{"formula": "cubic perovskite GeTiO3", "xc": "vdW-DF-cx", "remark": "without LO-TO splitting", "highest phonon wavenumber at q = 0 (without LO–TO splitting) [cm-1]": 581}